{"formula": "MgCaGe", "sg": "Pnma", "case": "(001) facet, 4.1 Å thin film", "xc": "HSE", "electron affinity [eV]": 2.1}
{"formula": "WHfBaN4", "sg": "P21/m", "case": "(110) facet, 7.9 Å thin film", "xc": "GGA-PBEsol", "electron affinity [eV]": 2.0}
{"formula": "NaKRbSb", "sg": "P-3m1", "case": "(10-10) facet, 4.9 Å thin film", "xc": "HISS", "electron affinity [eV]": 1.2}
{"formula": "RaAs2O6", "sg": "P-31m", "case": "(10-11) facet, 10.4 Å thin film", "xc": "GGA-PBEsol", "remark": "doubtful: the cell isn't fully relaxed", "electron affinity [eV]": 3.8}